First-principles data

At the r²SCAN+rVV10 level, an orthorhombic (Pca2_1) ZrO2(001) ferroelectric capacitor with Ti-terminated TiN(111) electrodes at zero bias (8 cation planes thick, rock-salt TiN strained to fit the film, abrupt single-domain model, polarization counted from cubic fluorite, with 1/2 O removed and 1/2 N added for each outermost cation at its top interface) (remark: not checked against measurements) shows a net energy change on reversing the polarization from down to up of -0.18 J m-2 and a voltage on the top electrode that equalizes the depths of the two ferroelectric wells, to first order of 0.21 V.
According to PBEsol with a finer k-mesh on r²SCAN+rVV10 geometries, an orthorhombic (Pca2_1) Hf0.5Zr0.5O2(001) ferroelectric capacitor with Ti-terminated TiN(111) electrodes at zero bias (8 cation planes thick, ordered alloy, rock-salt TiN strained to fit the film, abrupt single-domain model, polarization counted from cubic fluorite, with 1/2 O added and 1/2 H added for each outermost cation at its top interface) (remark: not checked against measurements) has a net energy change on reversing the polarization from down to up of -0.17 J m-2.
At the PBEsol with a finer k-mesh on r²SCAN+rVV10 geometries level, a short-circuited Mo(110)/wurtzite Al0.67Sc0.33N(0001)/Mo(110) capacitor (8 cation planes thick, ordered alloy with zigzag chains of the rarer cation, bcc Mo strained to fit the film, abrupt single-domain model, with Pt in place of the metal of the electrode's first plane at its top interface) (remark: not checked against measurements; an electrode reconstructed) shows a net energy change on reversing the polarization from down to up of -1.45 J m-2.
At the PBEsol with a finer k-mesh on r²SCAN+rVV10 geometries level, a wurtzite Al0.67Sc0.33N(0001) film sandwiched between Ti-terminated TiN(111) electrodes under short-circuit conditions (8 cation planes thick, ordered alloy with zigzag chains of the rarer cation, rock-salt TiN strained to fit the film, abrupt single-domain model, with 1 N removed and 1 O added for each outermost cation at its top interface) (remark: not checked against measurements; the electrode is strained by up to 5.6%) shows a net energy change on reversing the polarization from down to up of -1.11 J m-2.
At the PBEsol with a finer k-mesh on r²SCAN+rVV10 geometries level, a short-circuited Pt(111)/wurtzite AlN(0001)/Pt(111) capacitor (8 cation planes thick, fcc Pt strained to fit the film, abrupt single-domain model, with 1/3 N removed and 1/3 O added for each outermost cation at its top interface) (remark: not checked against measurements; an electrode reconstructed) shows a net energy change on reversing the polarization from down to up of 0.20 J m-2.
According to PBEsol with a finer k-mesh on r²SCAN+rVV10 geometries, a polar Pca2_1 HfO2(001) slab between the (110) faces of two molybdenum electrodes shorted together (8 cation planes thick, bcc Mo strained to fit the film, abrupt single-domain model, polarization counted from cubic fluorite, with 1 O added for each outermost cation at its top interface) (remark: not checked against measurements; an energy is sensitive to the k-mesh) has a net energy change on reversing the polarization from down to up of -0.33 J m-2.
At the PBEsol with a finer k-mesh on r²SCAN+rVV10 geometries level, an MFM capacitor at 0 V (ferroelectric: Pca21 Hf0.5Zr0.5O2 (111), both electrodes: Ir (111)) (6 cation planes thick, ordered alloy, fcc Ir strained to fit the film, abrupt single-domain model, polarization counted from cubic fluorite, with 1 O removed for each outermost cation at its top interface) (remark: not checked against measurements) shows a net energy change on reversing the polarization from down to up of 0.46 J m-2.
According to LDA on r²SCAN+rVV10 geometries, a shorted capacitor of tetragonal (P4mm) KNbO3 (001) between Ru-ended RuAl(001) electrodes (16 cation planes thick, ending in NbO2 below and KO above, CsCl-type RuAl strained to fit the film, abrupt single-domain model) (remark: not checked against measurements; the electrode is strained by up to 5.8%) has a net energy change on reversing the polarization from down to up of 0.04 J m-2.
According to r²SCAN+rVV10, a shorted capacitor of polar (Pca21) Hf0.5Zr0.5O2 (001) between O-ended RuO2(100) electrodes (8 cation planes thick, ordered alloy, rutile RuO2 strained to fit the film, abrupt single-domain model, polarization counted from cubic fluorite, with 1/2 O added for each outermost cation at its top interface) (remark: not checked against measurements) has a net energy change on reversing the polarization from down to up of -0.67 J m-2 and a voltage on the top electrode that equalizes the depths of the two ferroelectric wells, to first order of 0.79 V.
At the PBEsol with a finer k-mesh on r²SCAN+rVV10 geometries level, a polar Pca2_1 HfO2(111) slab between the (0001) faces of two ruthenium electrodes shorted together (6 cation planes thick, hcp Ru strained to fit the film, abrupt single-domain model, polarization counted from cubic fluorite, with 1/2 F added for each outermost cation at its top interface) (remark: not checked against measurements) shows a net energy change on reversing the polarization from down to up of -0.29 J m-2.
At the PBEsol with a finer k-mesh on r²SCAN+rVV10 geometries level, a short-circuited Ru(0001)/wurtzite AlN(0001)/Ru(0001) capacitor (8 cation planes thick, hcp Ru strained to fit the film, abrupt single-domain model, with 1 N added for each outermost cation at its top interface) (remark: not checked against measurements) shows a net energy change on reversing the polarization from down to up of -2.95 J m-2.